{"formula": "ordered Mg0.5Zn0.5Se", "sg": "P-4m2", "case": "Si_i center, alloy with an ordered atomic arrangement", "xc": "r²SCAN+rVV10", "minimum Si–Se interatomic distance in charge state +2 [angstrom]": 2.50, "minimum Si–Se interatomic distance in charge state +1 [angstrom]": 2.39, "minimum Si–Zn interatomic distance in charge state 0 [angstrom]": 2.25, "minimum Si–Zn interatomic distance in charge state -2 [angstrom]": 2.27}